bilayer of ZrSSe (S-Zr-Se from the bottom) sliding from AbC AcB to AbC BaC stacking, stacking listed bottom to top, anions in uppercase
functional: r²SCAN+rVV10
remark: not checked against measurements
magnitude of the vacuum-level difference across a freestanding ZrSSe layer on this lattice: 0.072 V
change in the potential step ΔV = V(vacuum above) − V(vacuum below): -77.9 mV
switchable 2D polarization (half the absolute change in out-of-plane dipole moment per unit area): 0.345 pC/m
work of separation of the AbC BaC stacked bilayer: 16.24 meV Å⁻²
interlayer sliding energy barrier Eb from AbC BaC stacking order: 13.59 meV per unit cell
sliding energy barrier per unit area, starting from AbC BaC stacking: 1.126 meV Å⁻²